W2MoO9 (Cmmm) by PBEsol (remark: without LO-TO splitting) => highest optical phonon frequency at Γ 964 cm^-1
Ni₄ZnAl₃ (P4/mmm) by PET-OMat-S (machine-learned potential) => Voigt–Reuss–Hill shear modulus 58.57 GPa, E_Hill 156.0 GPa, C11 181.0 GPa, C12 140.9 GPa, C13 141.1 GPa, C33 184.9 GPa
CuScSbCl (R3m) by PET-OMat-S (machine-learned potential) (remark: doubtful: it includes the strain energy of another functional's geometry) => formation enthalpy -0.69 eV/atom
Re₂SSeTe₂ (P3m1) by LDA => electronic density of states near the Fermi level (within about 0.2 eV) 0.768 states/eV per atom
NiCu (Cmmm), at p = 12 GPa by PBE => mean Fermi speed 3.392 10⁵ m/s
Mo₄S₃Te₅ (Cm), -2.25% uniaxial strain parallel to [100] by rev-vdW-DF2 => total energy per atom referenced to zero strain 1.936 meV atom⁻¹, σ_uniaxial (tensile > 0) -1.221 GPa
tetragonal rutile SnO₂ by LDA => calculated electronic band gap 0.52 eV [experiment: band gap 3.6 eV (n-type)]
YSc₄GaN₆ (P4mm) by PBEsol => lattice parameter along the a axis 3.189 Å, cell length c 13.68 Å, theoretical density 5.043 g/cm^3, mean nearest-neighbor separation 2.156 Å, shortest bond length from N to its first coordination sphere 2.027 Å, maximum distance from N to its first-shell neighbors 2.508 Å
GeSSe (P3m1) by r2SCAN+rVV10 => mean atomic volume 21.4 Å3/atom
Ge (Ia-3), -3% biaxial strain in the (111) plane, other dimensions held by PBEsol => electronic density of states near the Fermi level (within about 0.2 eV) 0.207 states/eV per atom, total energy per atom referenced to zero strain 20.48 meV atom⁻¹, mean biaxial stress (tension positive) -5.513 GPa
Li₅Sb (R32) by PBE => lattice parameter along the a axis 5.116 Å, cell length c 14.60 Å, theoretical density 2.355 g/cm^3, mean nearest-neighbor separation 2.884 Å, shortest bond length from Li to its first coordination sphere 2.871 Å, maximum distance from Li to its first-shell neighbors 3.112 Å
MoPtSe₄ (Cmmm) by SevenNet-l3i5 (machine-learned potential) (remark: without LO-TO splitting) => highest optical phonon frequency at Γ 225 cm^-1
vacancy-ordered double perovskite Cs2SnCl6 (Fm-3m), -1.5% biaxial strain in the (001) plane by HSE06@PBE => calculated electronic band gap 3.94 eV [experiment: unstrained Cs2SnCl6 (vacancy-ordered double perovskite, Fm-3m): band gap 3.9 eV]
Hg₃Zn₃P₄ (P-43m) by PBE => mean atomic volume 21.9 Å3/atom
Ca₂HfZrO₆ (P4/mmm) by MACE-MPA-0 (machine-learned potential) => formation enthalpy -3.31 eV/atom
W₂Mo₂S₅Se₃, two-dimensional structure by HSE06 (remark: doubtful) => ionization energy 5.87 eV
Re₃B (Cmcm), at p = 9 GPa by r2SCAN => electronic density of states near the Fermi level (within about 0.2 eV) 0.514 states/eV per atom
MnSb2FeO6 (R3) by PBE => electronic density of states near the Fermi level (within about 0.2 eV) 0.263 states/eV per atom, spin polarization P close to the Fermi level -100 %, maximum site-projected spin moment 3.717 Bohr magnetons
Sr₂ScTaO₆ (C2/c) by SevenNet-l3i5+D3(BJ) (machine-learned potential) => formation enthalpy -3.30 eV/atom
TiMoN2 (P4/mmm) by PBEsol => bulk modulus 332 GPa
Li₂TaNbO₆ (Pmm2) by PBE0@PBE => calculated Eg (direct) 4.650 eV
HfSi₃C₂Ge₂ (P3m1) by GFN1-xTB (tight binding) => electronic density of states near the Fermi level (within about 0.2 eV) 0.359 states/eV per atom
RuAl2 (I4/mmm) by PBE => formation enthalpy -0.65 eV/atom
MgZnS₂ (Cm), +1.2% (001) biaxial strain by PBE => total energy per atom referenced to zero strain 2.107 meV atom⁻¹, mean biaxial stress (tension positive) 1.324 GPa